Calculated properties

compound & case & functional & remark & result \\
\hline
WCl5 adsorbed on amorphous Si3N4 with 4.3 NH2 and 4.3 NH per nm² & coverage 0.86 per nm², intact & r2SCAN+rVV10 & one small patch, and a learned potential made the glass; the surface is metastable, as it has a lower form; a bond of the surface opens & net Bader charge of the adsorbate -0.48 e; VL shift upon adsorption 1.84 eV; absolute Hirshfeld spin moment of the adsorbate 1.02 μ_B \\
star-C4 adsorbed on Ru(10-15) & star-C4: three bare carbon atoms around a fourth & rev-vdW-DF2 & - & net Bader charge of the adsorbate -1.46 e; work-function difference between the surface with and without the adsorbate, one adsorbate per 1.35 nm² 0.16 eV; wavenumber of the stiffest harmonic adsorbate mode 1158 cm^-1 \\
RuCp2 adsorbed on bare GaAs(110) & molecular adsorption, coverage 0.74 nm⁻² & r2SCAN+rVV10 & - & net Bader charge of the adsorbate 0.03 e; VL shift upon adsorption -0.64 eV \\
(2,4-dimethylpentadienyl)(ethylcyclopentadienyl)ruthenium adsorbed on dried amorphous SiO2, with strained, exposed Si and 1.4 free OH per nm² & molecular adsorption, coverage 0.69 nm⁻² & r2SCAN+rVV10 & one small patch, and a learned potential made the glass; the surface is metastable, as it has a lower form & net Bader charge of the adsorbate 0.14 e; VL shift upon adsorption -1.97 eV \\
InMe3 adsorbed on fluorinated monoclinic ZrO2(-111), with 18.0 F per nm² & molecular adsorption, coverage 0.75 nm⁻² & r2SCAN+rVV10 & partly dissociated, with a bond stretched by over 18%; the surface is metastable, as it has a lower form; at best metastable, as a reacted form is lower in r2SCAN+rVV10; a bond of the surface opens & net Bader charge of the adsorbate 0.33 e; VL shift upon adsorption -1.29 eV \\
SiH adsorbed on Si-terminated IrSi(011) (axes b < a < c) & - & rev-vdW-DF2 & - & net Bader charge of the adsorbate 0.69 e; work-function difference between the surface with and without the adsorbate, one adsorbate per 1.57 nm² -0.11 eV; wavenumber of the stiffest harmonic adsorbate mode 2098 cm^-1 \\
atomic Rh adsorbed on Rh(111) precovered with 3.0 PF3 per nm² & 1.01 nm² surface supercell & rev-vdW-DF2 & - & net Bader charge of the adsorbate 0.12 e; adsorption-induced work function change -0.29 eV; wavenumber of the stiffest harmonic adsorbate mode 191 cm^-1 \\
HfBr₄ adsorbed on hydroxylated α-Al₂O₃(0001) with 15.3 × 10¹⁴ bridging OH per cm² & molecular adsorption, coverage 0.73 nm⁻² & r2SCAN+rVV10 & - & net Bader charge of the adsorbate -0.10 e; VL shift upon adsorption 2.08 eV \\